Calculated properties

crystal, space group, system, method, result
ordered Mg0.8Zn0.2O, "I4/m, no. 87", -, DFT-PBE, lowest zone-centre optic mode frequency (negative when imaginary) 184.5 cm-1
ordered Ta1.5Nb0.5O5, "Amm2, no. 38", under an applied pressure of 4.5 GPa, DFT-PBEsol, V/N 16 A^3/atom